With ωB97X-D3(BJ), we obtain for gaseous Zr(OMe)4(OMe2)⁻ (doublet, in loosely held pieces, anion of: (dimethyl ether)tetramethoxozirconium) a minimum Zr-O distance of 2.021 angstrom.